Calculated properties

formula; symmetry; case; theory; remark; result
Nb2W; I4/mmm, tetragonal; (001) facet, 19.4-Å-thick slab; hybrid DFT (HSE06); -; work function 3.89 eV
Ag3SeF2; Immm, orthorhombic; v(Se)^0 defect, 30 atoms/cell; SOGGA11; -; density of states within about 0.4 eV of the Fermi level 0.205 states/eV per atom
Ru2Pt3; R-3m; (10-11) surface, 7.0 Å film; v2-sregTM; -; theoretical band gap 0.00 eV
Cs2BaSn2Te4; C2/m, monoclinic; v(Sn)^0 defect, 27 atoms/cell; DFT (r2SCAN); doubtful; "net spin moment of the cell 0.363 μB; largest spin moment on one atom 0.201 μB"
Ti2MoWGe4Si4; C222, orthorhombic; -; HISS; -; density of states within about 0.4 eV of the Fermi level 0.194 states/eV per atom
K2NaScF6; -; (100) film, around 12 angstroms thick, outermost fluorine swapped out for hydrogen; HISS; -; ionization potential 5.81 eV
Ti2TaSi6; C222, orthorhombic; Ta(Ti)^0 defect, vs. pure elements, 36 atoms/cell; SOGGA; doubtful: it includes the strain energy of another functional's geometry; formation energy 0.07 eV
BaCaZn2Ge2; P-3m1; (11-20) surface, 8.7 Å film; DFT (PBEsol); doubtful: the gap is so narrow that the bands may be crossed or inverted; theoretical smallest direct gap 0.135 eV
Sr4RuGaO8; Cmmm, orthorhombic; Na(Sr) defect (site 2 of 2), dopant: Na, 25%; BEEF-vdW; not the ground state; "net spin moment of the cell 2 μB; largest spin moment on one atom 1.352 μB"
Cu2Sn3; R-3c; -; DFT (r2SCAN); -; volume 21.0 Å³ per atom
Ga2S2Te; I41md; Ag substituting for Ga, 1 in 12; PET-OMat-S (machine-learned potential); -; substitution energy 2.13 eV
V12Al3Ge; Pmmm, orthorhombic; Zn(Al) defect (site 2 of 2), substituted fraction x = 1/6; r2SCAN+D3(BJ)-ATM; -; substitution energy 0.74 eV